Computed values

An O atom (bonded to 2 Ga and 1 Zn; 2.56 Å from the defect) at interstitial H (charge -1; as H on metal; nearest metals Ga at 1.5 Å, Ga at 2.8 Å, Zn at 3.0 Å, Ga at 3.1 Å and Zn at 3.7 Å) in amorphous InGaZnO4 of low density (5.24 g/cm³) was studied in r2SCAN (remark: such values missed their lab check; a learned potential made the glass; usually not the lowest form at this charge), where its electric quadrupole coupling constant C_Q of the O-17 nucleus equals 4.93 MHz and its ηQ equals 0.53.